Calculated properties

| formula | case | theory | average U value from linear response theory [eV] | average metal–ligand intersite Hubbard V from linear response [eV] | PBEsol+U+V d-orbital weight at the VBM [%] |
|---|---|---|---|---|---|
| rutile (TiO2) | element: Ti | PBEsol+U+V | 6.27 | 1.36 | 3 |